DFT results

According to r2SCAN, Na at the Mg position in cubic magnesium oxide (#225) (charge -1, atom: Mg with 6 O at 2.00 to 2.11 Å, 4.2 Å from the defect) has a ground-state partial charge on magnesium from Bader analysis of 1.67 e and a Mg Bader charge variation ΔQ with respect to the perfect lattice of 0.00 e.